Calculated properties

4H-SiC, H(i) center, lowest-energy structure taken separately for each charge
functional: HSE06
remark: not checked against measurements
ΔV_rel (q = +1, EF = EV): 1.9 Å³
relaxation volume in charge state +1 with the Fermi level at the conduction band minimum: 2.3 Å³
strain derivative of the defect formation energy, dE_f/dε, for biaxial tension in the (001) plane, q = +1, EF at the VBM: -74 meV/%
strain sensitivity of the defect formation energy under [100] uniaxial tensile stress, signed minimum over orientations (q = +1, Fermi level at VBM): -67 meV/%
strain coefficient of the formation energy (tension positive) for uniaxial loading along [100] with free lateral relaxation, most positive over orientations, charge +1, Fermi level at EV: -11 meV/%